| crystal | case | method | remark | ΔE$_{seg}$ (bulk Ru substitutional reference, negative = exothermic segregation) [eV] |
|---|---|---|---|---|
| hcp Ru (11-23)[1-100] symmetric tilt grain boundary containing W | solute on the Ru site 1.2 Å away from the interface plane, boundary area of 0.83 nm² per solute atom | r2SCAN meta-GGA | this method missed its lab check | -0.16 |